Simulation summary

Pd5Sn (space group Cmme) was studied in DFT (r2SCAN), where its average Bader charge of Pd equals -0.18 e and its average Bader charge of Sn equals 0.89 e.
Within DFT (r2SCAN), tetragonal MgHfPd6 (space group P4/mmm, tetragonal) is found to have a Drude plasma energy ħΩ_p of 4.88 eV, an rms band velocity at the Fermi level of 4.65 ×10⁵ m/s, a resistivity–mean free path product (ρλ) of 11.5 ×10⁻¹⁶ Ω m², a lowest plasma frequency ω_p of 4.33 eV, a largest principal value of ω_p of 5.13 eV and a ρλ along the most favorable axis of 10.9 ×10⁻¹⁶ Ω m².
HfZrAuIn (space group P4mm) was studied in DFT (r2SCAN), where its reflection dip wavelength λ_dip equals 410 nm and its reflectivity at the bottom of the spectral dip equals 42 %.
h-lutetium manganite (space group P63cm, hexagonal) was studied in r2SCAN+U, where its hole effective density of states (Nv) at 300 K equals 3.1e+20 per cm³, its energy offset ΔE to the next same-spin valence band equals 0.00 eV and its depth of the opposite-spin valence-band top below the VBM equals 0.47 eV.
Within hybrid DFT (HSE06), monoclinic LaIn2PuTe4 (space group P2/m, monoclinic) is found to have a computed min. direct gap of 0.66 eV.
Within hybrid DFT (HSE06), rhombohedral TaNb2VSe8 (space group R3m, rhombohedral) is found to have a computed electronic band gap of 0.00 eV.
tetragonal Ti3Mn2Co (space group P4/mmm, tetragonal) was studied in r2SCAN with spin–orbit coupling, where its μ₀M_spin equals 0.09 T.
Cu3NiTi8S16 (space group R3m) was studied in DFT (r2SCAN), where its magnetic moment per atom equals 0.08 Bohr magnetons per atom.
hexagonal Y3AgAu2In3 (space group P-62m, hexagonal) was studied in DFT (r2SCAN), where its Fermi-level DOS projected onto Y 4d orbitals (per eV per Y atom) equals 0.51, its Fermi-level DOS projected onto Ag 4d orbitals (per eV per Ag atom) equals 0.031, its Fermi-level DOS projected onto Au 5d orbitals (per eV per Au atom) equals 0.056, its Fermi-level DOS projected onto In 5s orbitals (per eV per In atom) equals 0.026 and its Fermi-level DOS projected onto In 5p orbitals (per eV per In atom) equals 0.27.
Within DFT (r2SCAN), orthorhombic PtGa2Al (space group Cmcm, orthorhombic) is found to have a real part of the dielectric function at 633 nm of 3.8 and an ε″(633 nm) of 29.
Within DFT (r2SCAN), Ce6Mg23Sb (space group Fm-3m) is found to have an unscreened free-carrier plasma energy ħω_p of 1.89 eV, a lowest bulk plasmon energy of 11.21 eV, a plasmonic figure of merit −ε′/ε″ at 633 nm of 0.33, a solar absorptivity of the opaque material of 35 %, a T_vis of a 10 nm film of 26 % and an average interband ε₂ between 800 and 2500 nm of 52.
monoclinic CoNi2Pt (space group Cm, monoclinic) was studied in DFT (r2SCAN), where its Fermi-level DOS projected onto Co 3d orbitals (per eV per Co atom) equals 1.11, its Fermi-level DOS projected onto Ni 3d orbitals (per eV per Ni atom) equals 1.01 and its Fermi-level DOS projected onto Pt 5d orbitals (per eV per Pt atom) equals 0.46.
Within r2SCAN+U, rhombohedral Ba2UVO6 (space group R-3m, rhombohedral) is found to have an avg. Bader vol. (Ba) of 22.3 Å³, an avg. Bader vol. (U) of 14.6 Å³, an avg. Bader vol. (V) of 7.9 Å³ and an avg. Bader vol. (O) of 13.2 Å³.
Within DFT (r2SCAN), monoclinic CrMnAl24 (space group C2/m, monoclinic) is found to have a shortest Cr–Al distance of 2.65 angstrom and a shortest Mn–Al distance of 2.66 angstrom.
monoclinic BaLaI5 (space group P21/m, monoclinic) was studied in r2SCAN+rVV10, where its E_above_hull equals 62 meV atom⁻¹, its cohesive energy (E_coh) equals 3.81 eV per atom, its density equals 4.90 g/cm3 and its ΔE_f with SOC equals -1.833 eV per atom.
Within DFT (r2SCAN), orthorhombic Sc7As2Te2 (space group Imm2, orthorhombic) is found to have an unscreened free-carrier plasma energy ħω_p of 1.40 eV, a lowest principal unscreened plasma frequency of 1.13 eV, a lowest bulk plasmon energy of 16.42 eV, a solar absorptivity of the opaque material of 55 %, a T_vis of a 10 nm film of 43 % and a width of the hyperbolic region of 0.00 eV.